First-principles data

crystal  symmetry  system  method  remark  formation energy [eV]
Ga₅AlAsSb₅  P3m1, trigonal  neutral antimony vacancy (site 4 of 5), relative to the pure elements, supercell of 36 atoms  DFT-LDA  doubtful: it includes the strain energy of another functional's geometry  3.51
In6AlP2As5  Cm  neutral In vacancy (site 4 of 6), 42-atom cell, from the pure elements  HSE  doubtful: it includes the strain energy of another functional's geometry  5.10